## amorphous SiO2 with 4.1 OH per nm², reaction (O)2ZrCl2* + H2O → (O)2ZrCl(OH)* + HCl (co-reactant's ligand exchange; following O-H* + ZrCl4 → O-ZrCl3* + HCl and then O-H* + O-ZrCl3* → (O)2ZrCl2* + HCl; the grafted Zr is bonded to two O and one OH of the surface), 1.45 nm² cell
RPBE//r2SCAN+rVV10 results
remark: r2SCAN+rVV10 missed its lab check on barriers; one patch of a glass that a learned potential made
activation barrier (from the adsorbed state): 1.15 eV
transition-state energy (relative to the separated reactants): 0.26 eV
reverse barrier (from the adsorbed products): 0.04 eV
overall barrier (largest rise from any state to a later one, desorption included): 1.17 eV